First-principles data

## orthorhombic Al4NAs3 (space group Amm2)
DFT (PBEsol) results
remark: without LO-TO splitting
highest Γ-point phonon frequency: 550 cm-1